DFT results

| Formula | Symmetry | Method | Result |
|---|---|---|---|
| La₆CoIr | No. 148 | r²SCAN | magnetization 0.004 T; spin polarization at the Fermi level 3 % |
| HfZrAuC | No. 160 | r²SCAN | magnetization 0.14 T; spin polarization at the Fermi level -46 % |
| BaScPuO₆ | No. 163 | r²SCAN | magnetization 0.078 T |
| EuNiOSe | No. 129 | r²SCAN | magnetization 0.85 T; spin polarization at the Fermi level 93 % |
| TiFe₄Rh | No. 216 | r²SCAN | magnetization 1.53 T; spin polarization at the Fermi level -67 % |
| K₆PtF₁₂ | No. 148 | r²SCAN | magnetization 0.065 T; spin polarization at the Fermi level -100 % |
| TiFeZn₄ | No. 216 | r²SCAN | magnetization 0.070 T; spin polarization at the Fermi level 18 % |
| BaCo₁₂B₆ | No. 166 | r²SCAN | magnetization 0.61 T; spin polarization at the Fermi level -9 % |
| CaCo9Si4 | I4/mcm | r²SCAN | magnetization 0.63 T; spin polarization at the Fermi level 27 % |
| Cs₂Ce₂PuS₆ | No. 12 | r2SCAN+rVV10 | magnetization 0.19 T; spin polarization at the Fermi level 100 % |
| ScV₆Ga₆ | No. 71 | r²SCAN | magnetization 0.072 T; spin polarization at the Fermi level -8 % |
| Cs2MnF6 | Fm-3m | r2SCAN+U | magnetization 0.20 T |
| Na2IrH2F8 | C2/m | r²SCAN | magnetization 0.079 T |
| YAg₃Ti₄O₁₂ | No. 204 | r²SCAN | magnetization 0.11 T; spin polarization at the Fermi level -100 % |
| monoclinic vanadium(IV) telluride | No. 12 | r2SCAN+rVV10 | magnetization 0.22 T; spin polarization at the Fermi level 50 % |
| Sc₅Ag₂ | No. 72 | r²SCAN | magnetization 0.067 T; spin polarization at the Fermi level 38 % |